Calculations on InGeTe3 (R-3) with MACE-MPA-0+D3(BJ) (machine-learned potential) yield a lowest optical phonon at the zone centre (negative if imaginary) of 34.30 cm⁻¹.
Calculations on the (100) BaCuBiAs surface (P4/nmm) (8.7 Å thick) with DFT-LDA yield a density of states within about 0.2 eV of the Fermi level of 0.404 states/eV per atom.
Calculations on LuClBr2 (C2/m) with r2SCAN+D3(BJ) yield a density of 4.801 g/cm³, a mean distance to the nearest neighbour of 2.667 Å, a lattice constant a of 6.935 Å, a lattice constant b of 11.66 Å, a lattice constant c of 6.715 Å and a β of the conventional cell of 109.5 °.
Calculations on the (110) ScCuSe2 surface (C2/m) (11.1 Å thick) with GGA-PBEsol yield a surface energy of 0.66 J/m2.
With GGA-PBEsol, we obtain for the (100) ordered Cd0.2Hg0.8Se0.4Te0.6 surface (I-4m2) (6.8 Å thick) an ionization potential of 4.99 eV.
With r2SCAN+SOC, we obtain for TaRu3Ge2 (P4/mmm) a formation energy of -0.28 eV/atom.
Calculations on a neutral H interstitial defect in HfSnGe2O8 (Imm2) (36 atoms/cell) with r²SCAN yield a largest shift of a host atom of 0.223 Å.
With vdW-DF3-opt2, we obtain for neutral antisite Ru on the Sn sublattice in Heusler ZrRu2Sn (32 atoms/cell) (remark: doubtful: the average over energy may be far from the value at the Fermi level itself, and can even change the other way) a density of states within about 0.4 eV of the Fermi level of 0.414 states/eV per atom.
With r²SCAN, we obtain for La5Y3Bi4As2Te2 (Cm) a mean distance from La to its 6 nearest neighbours of 3.204 Å and a mean distance from Y to its 6 nearest neighbours of 3.171 Å.
Calculations on the (10-10) surface of La6IrSn2 (P-62m) (22.0 Å film) with r2SCAN+SOC yield a work function of 2.52 eV.
Calculations on Ca4O3F2 (C2/m) with SevenNet-0+D3(BJ) (machine-learned potential) yield a formation energy of -3.33 eV/atom.
Calculations on ordered Sn0.5Si0.25Ge0.25 (P63mc) with r²SCAN yield a density of 5.036 g/cm³, a mean distance to the nearest neighbour of 2.512 Å, a lattice constant a of 4.284 Å, a lattice constant c of 14.03 Å, a mean distance from Ge to its 4 nearest neighbours of 2.577 Å and a mean distance from Si to its 4 nearest neighbours of 2.562 Å.
With r²SCAN, we obtain for the (100) MgAgCu2 surface (I4/mmm) (5.8 Å thick) (remark: doubtful: the k-mesh, or the interpolation on it, may be too coarse) a work function of 4.09 eV.
Calculations on Mg2SeTe (R3m) with revTPSS (remark: doubtful: it includes the strain energy of another functional's geometry) yield a formation energy of -1.09 eV/atom.
Calculations on UMoC2 (Pnma) with GGA-PBEsol yield a density of states within about 0.4 eV of the Fermi level of 0.921 states/eV per atom.
Calculations on a neutral H interstitial in RbK3Na2As2 (P3m1) (32-atom cell, from the pure elements) with GGA-PBEsol yield a formation energy of 0.45 eV.
With Stillinger-Weber (force field), we obtain for Zn7S3Se4 (Imm2) a bulk modulus of 76 GPa.
Calculations on ordered Zr0.5Ti1.5B (Cm) with HISS yield a density of states within about 0.4 eV of the Fermi level of 0.454 states/eV per atom and an energy of mixing from Zr2B and Ti2B in the C2/m structure of 54.84 meV/atom.
Calculations on Fe2CuCo2Pt4 (C2/m) with EAM (force field) yield a shear modulus (Hill average) of 51.64 GPa, a Young's modulus (Hill average) of 143.0 GPa, a highest zone-centre vibration of the computed cell of 246.8 cm⁻¹, an energy of mixing from Fe3Co2Pt4 and Cu3Co2Pt4 in the C2/m structure of 6.565 meV/atom, a Poisson's ratio (Hill average) of 0.384 and a longitudinal speed of sound in a polycrystal of 4.176 km/s.
With mBEEF, we obtain for the (10-10) MgVN2 surface (R-3m) (6.7 Å thick) an ionization potential of 4.58 eV.
With MN15-L, we obtain for Hf3TaSe8 (P-3m1) a density of states within about 0.4 eV of the Fermi level of 0.234 states/eV per atom.
With mBEEF, we obtain for the (001) Pt2Pd4In surface (C2/m) (12.5 Å thick) a density of states within about 0.2 eV of the Fermi level of 0.889 states/eV per atom.
Calculations on the (001) surface of YTiF6 (Fm-3m) (12.4 Å film) with HSE (remark: doubtful) yield an electron affinity of 3.87 eV.
Calculations on substitutional Ti on the Co site in CaF2-type CoSi2 (1/8 substitution) with GGA-PBEsol yield a substitution energy of 1.76 eV.